* rearranged bare β-Si3N4(0001) after hydrogen adsorption to a coverage of 2.7 nm⁻², 1.50 nm² cell: r2SCAN+rVV10 mean Bader charge before the modification (surface N bonded to 1 H of the added atoms) -2.25 e, mean Bader charge after the modification (surface N bonded to 1 H of the added atoms) -1.97 e, mean length of the intact back bonds to Si before the modification (surface N bonded to 1 H of the added atoms) 1.652 Å, mean length of the intact back bonds to Si after the modification (surface N bonded to 1 H of the added atoms) 1.755 Å